At the r2SCAN+U with independent particles and HSE06's gap, at long wavelengths level, orthorhombic MnPdO$_4$ (Fdd2) (gap: HSE06, wavelength: 193, thickness: 500) shows a zero-frequency IPA refractive index n(0) of 3.15 and a zero-frequency birefringence at the independent-particle level of 0.151.
At the r2SCAN with independent particles and HSE06's gap, at long wavelengths level, tetragonal La$_3$Ge$_6$N$_{11}$ (P4bm) (gap: HSE06, wavelength: 589, thickness: 500) shows a zero-frequency IPA refractive index n(0) of 2.27 and a zero-frequency birefringence at the independent-particle level of 0.041.
At the r2SCAN with independent particles and HSE06's gap, at long wavelengths level, hexagonal LaTa$_3$O$_6$ (P6$_3$22) (gap: HSE06, wavelength: 589, thickness: 500) shows a zero-frequency IPA refractive index n(0) of 2.67 and a zero-frequency birefringence at the independent-particle level of 0.603.
According to r2SCAN with independent particles and HSEsol's gap, at long wavelengths, monoclinic RhSiTe (P2$_1$/c) (gap: own, wavelength: 2000, thickness: 500) has a zero-frequency IPA refractive index n(0) of 4.21 and a zero-frequency birefringence at the independent-particle level of 0.465.
At the r2SCAN with independent particles and HSE06's gap, at long wavelengths level, rhombohedral NaScTi$_2$O$_6$ (R$\bar{3}$) (gap: HSE06, wavelength: 589, thickness: 500) shows a zero-frequency IPA refractive index n(0) of 1.93 and a zero-frequency birefringence at the independent-particle level of 0.304.
According to r2SCAN with independent particles and r2SCANh's gap, at long wavelengths, triclinic ordered Zr$_{0.5}$Ti$_{0.5}$Ta$_2$O$_4$N$_2$ (P$\bar{1}$) (gap: own, wavelength: 589, thickness: 500) has a zero-frequency IPA refractive index n(0) of 2.57 and a zero-frequency birefringence at the independent-particle level of 0.115.
At the r2SCAN with independent particles and G0W0's gap, at long wavelengths level, monoclinic CaDy$_{16}$HfSe$_8$S$_{19}$ (Cm) (gap: G0W0, wavelength: 589, thickness: 500) shows a zero-frequency IPA refractive index n(0) of 2.32 and a zero-frequency birefringence at the independent-particle level of 0.113.
According to r2SCAN with independent particles and HSE06's gap, at long wavelengths, AcZrNbO6 (P-31c) (gap: HSE06, wavelength: 589, thickness: 500) has a zero-frequency IPA refractive index n(0) of 2.01 and a zero-frequency birefringence at the independent-particle level of 0.073.
At the r2SCAN+U with independent particles and r2SCAN+U's gap, at long wavelengths level, MgFe2PdO6 (R3) (gap: own, wavelength: 589, thickness: 200) shows a zero-frequency IPA refractive index n(0) of 2.86 and a zero-frequency birefringence at the independent-particle level of 0.014.
At the r2SCAN+U with independent particles and r2SCAN+U's gap, at long wavelengths level, CuO (C2/c) (gap: own, wavelength: 589, thickness: 30) shows a zero-frequency IPA refractive index n(0) of 2.74 and a zero-frequency birefringence at the independent-particle level of 0.519. In the lab, CuO (tenorite, C2/c) shows a refractive index of 2.63 (at 589 nm, single value given for biaxial crystal) and a size of the birefringence of 0.54 (single crystal).
At the r2SCAN with independent particles and HSE06's gap, at long wavelengths level, bixbyite Sc$_2$O$_3$ (gap: HSE06, wavelength: 589, thickness: 500) shows a zero-frequency IPA refractive index n(0) of 1.98 and a zero-frequency birefringence at the independent-particle level of 0.000. Measurements on it find a refractive index of 1.91.
According to r2SCAN with independent particles and G0W0's gap, at long wavelengths, PbFCl-type ZrOS (gap: G0W0, wavelength: 193, thickness: 500) has a zero-frequency IPA refractive index n(0) of 2.90 and a zero-frequency birefringence at the independent-particle level of 0.045.